GaTlF$_6$ (space group R$\bar{3}$); an optimally tuned hybrid (PBE-based, with a spin-orbit correction); calculated E$_g$,dir − E$_g$,fund (OT hybrid functional) 0.02 eV
AlCa$_3$LiAs$_2$Se$_2$ (space group P2/m); an optimally tuned hybrid (PBE-based, with a spin-orbit correction); calculated E$_g$,dir − E$_g$,fund (OT hybrid functional) 0.00 eV
Li3BaCaPN4 (space group Cc); an optimally tuned hybrid (PBE-based, with a spin-orbit correction); calculated E$_g$,dir − E$_g$,fund (OT hybrid functional) 0.14 eV
Nd$_2$SeS$_2$ (space group Pnma); an optimally tuned hybrid (PBE-based) (remark: 4f levels left out); calculated E$_g$,dir − E$_g$,fund (OT hybrid functional) 0.00 eV; tuned short-range Fock exchange fraction α 32.5 %; Wannier function spread (tuning orbital) 2.92 Å²
C$_3$AsN$_3$F$_8$ (space group C2/c); an optimally tuned hybrid (PBE-based, with a spin-orbit correction); calculated E$_g$,dir − E$_g$,fund (OT hybrid functional) 0.00 eV
Li2MgHfO4 (space group P2/c); an optimally tuned hybrid (PBE-based, with a spin-orbit correction); calculated E$_g$,dir − E$_g$,fund (OT hybrid functional) 0.11 eV
wolframite-type gallium tantalate; an optimally tuned hybrid (PBE-based, with a spin-orbit correction); calculated E$_g$,dir − E$_g$,fund (OT hybrid functional) 0.21 eV
Mo$_3$Cs$_2$O$_{10}$ (space group C2/c); an optimally tuned hybrid (PBE-based, with a spin-orbit correction); calculated E$_g$,dir − E$_g$,fund (OT hybrid functional) 0.07 eV